Computed values

PtO2, two-dimensional (2D) nanosheet | optB88-vdW | hole mass (harmonic mean over directions): 2.694 m_e | mean in-plane Young's modulus of the sheet: 131.2 N/m
C5H8F4N2O (C2/c), -0.75% biaxial strain in the (001) plane | r²SCAN+D3(BJ) (remark: doubtful) | hole mass (harmonic mean over directions): 7.939 m_e
Sn2MnTe2F2 (P-4m2, tetragonal) | HSE | hole mass (harmonic mean over directions): 0.424 m_e | largest spin moment on one atom: 4.558 μB
LaZrNO2 (Pmma, orthorhombic) | LAK (remark: doubtful) | hole mass (harmonic mean over directions): 0.722 m_e
C19H14F6N2 (P-1), at 0.5 GPa | rVV10 (remark: doubtful) | hole mass (harmonic mean over directions): 4.233 m_e
LaInS2 (R-3m), at 1 GPa | MS2 | hole mass (harmonic mean over directions): 0.383 m_e
Ga2SiO5 (Pnma) | r²SCAN | hole mass (harmonic mean over directions): 2.988 m_e
InAl4Sb4As (I-4, tetragonal) | DFT-LDA | hole mass (harmonic mean over directions): 0.180 m_e
SrAg2S2 (I4/mmm, tetragonal) | r²SCAN (remark: doubtful) | hole mass (harmonic mean over directions): 0.667 m_e
β-oxygen (O), -1% biaxial strain in the (0001) plane | DFT-LDA (remark: doubtful) | hole mass (harmonic mean over directions): 3.018 m_e
Sr3Al2O6 (I4/mmm), +2.4% biaxial strain in the (100) plane | DFT-LDA | hole mass (harmonic mean over directions): 1.076 m_e
LiZnBN2 (I-4m2, tetragonal) | TASK | hole mass (harmonic mean over directions): 0.872 m_e
Pb3Cd2S5 (I4/mmm, tetragonal) | r²SCAN+rVV10 | hole mass (harmonic mean over directions): 0.241 m_e
C12H8AgN5O3 (C2), at 1.5 GPa | rVV10 | hole mass (harmonic mean over directions): 3.642 m_e
BaCdAsF (P4/nmm, tetragonal), +1.5% uniaxial strain along [001] | GGA-PBEsol | hole mass (harmonic mean over directions): 0.340 m_e | energy relative to the unstrained cell: 0.674 meV/atom | uniaxial stress, positive in tension: 0.657 GPa
Na2ZnBr4 (Cmmm, orthorhombic), -1% biaxial strain in the (001) plane | GLLB-SC (remark: doubtful) | hole mass (harmonic mean over directions): 1.438 m_e